crystal & system & functional & remark & result \\
\hline
HfO$_{2}$/SiO$_{2}$/Si(001) & O atom (bonded to 3 Hf at 2.01 to 2.11 Å; 2.5 Å from the defect's centre; 4.5 Å into the amorphous HfO2 from the SiO2/HfO2 interface nearest the channel's upper face) at an O vacancy (charge 0; 3.5 Å into the amorphous HfO2 from the SiO2/HfO2 interface nearest the channel's upper face) in a stack & r²SCAN ΔSCF on HSE06 geometries & atoms' shifts narrowly missed their lab check; one small model of the interface & XPS binding-energy shift of O 1s from the same atom's defect-free value 0.06 eV \\
W(100) without adsorbates & one impact of a neutral 25 eV He atom, incident along the normal, on a line that passes 1.18 Å from W at the top and 1.79 Å from W at the top, slab at 0 K, at the moment of the greatest force on the projectile & RPBE on r²SCAN geometries & not checked against measurements; one trajectory, not a mean & potential energy referenced to the undisturbed surface and a distant projectile 20.63 eV \\